First-principles data

Crystal, Symmetry, System, Theory, Remark, Result
O_i near the a-HfO2/a-Al2O3 interface, -, "charge-dependent bonding (+2: 2 Hf + 1 O, -2: 3 Hf), 3.1 Å within a-HfO2 from interface 1", HSE06, one site in one model; includes a wider rearrangement of the stack; the defect moves or rebonds away from this site; not converged with the cell's size; this method missed its lab check, defect effective U parameter centered on charge state +1 -0.40 eV; defect effective U parameter centered on charge state 0 1.33 eV; defect effective U parameter centered on charge state -1 -0.76 eV
bromine-terminated silicon (100) in the 2×1 reconstruction (one Br at each end of every dimer), -, "one impact of a neutral 25 eV F atom, 0° incidence, line of flight 0.93 Å from Br located 2.1 Å above the top and 0.70 Å from Si located at the top, surface temperature 0 K, depths relative to the host's highest atom, below positive", r²SCAN molecular dynamics, "one trajectory, not a mean", rise in potential energy 26.1 fs into the simulation -0.70 eV; rise in potential energy 30.4 fs into the simulation -0.98 eV; rise in potential energy 44.7 fs into the simulation 13.03 eV; rise in potential energy 68.4 fs into the simulation 4.28 eV; rise in potential energy 160 fs into the simulation 16.00 eV; rise in potential energy 363.5 fs into the simulation 10.67 eV
non-crystalline In–Ga–Zn oxide with [In]:[Ga]:[Zn] = 3:1:2, -, "O atom (bonded to 2 In and 1 Ga; 3.40 Å from the defect) at two interstitial H from a split H2 (charge 0; as one H on metal and a hydroxyl; the metals nearest to either H are Zn at 1.6 Å, Zn at 1.9 Å, Ga at 2.3 Å, Zn at 2.5 Å and In at 2.7 Å)", HSE06 on r²SCAN geometries, such values missed their lab check; a learned potential made the glass; includes a lasting rearrangement of the glass, ¹⁷O quadrupolar coupling constant C_Q 5.27 MHz
4H-SiC, P63mc, "C on Si's site next to Ti on Si's site, 4H polytype, charge -1, spin 1/2, on the quasi-cubic site of Si and the quasi-cubic site of Si, about C1 symmetry, nucleus: Ti with 4 C at 2.05 to 2.10 Å, part of the defect and with the most spin", r²SCAN on HSE06 geometries, not checked against measurements, ⁴⁷Ti quadrupolar coupling constant 29.0 MHz